At the hybrid DFT (HSE06) level, V_O near the a-ZrO2/a-SiO2 interface (d = 4.1 Å from interface 2 into a-SiO2, local coordination 2 × Si) (remark: one site in one model; a metastable level; not converged with the cell's size; this method missed its lab check) shows an unrelaxed trap level (+2 → +1, initial-state geometry) above the valence band top of amorphous ZrO2 of 5.23 eV, a relaxation energy after the vertical transition from charge +2 to +1 of 2.15 eV, an unrelaxed trap level (+1 → +2, initial-state geometry) above the valence band top of amorphous ZrO2 of 0.79 eV, a relaxation energy after the vertical transition from charge +1 to +2 of 2.29 eV and a mass-weighted distortion ΔQ (+2/+1) of 3.8 amu^½ Å.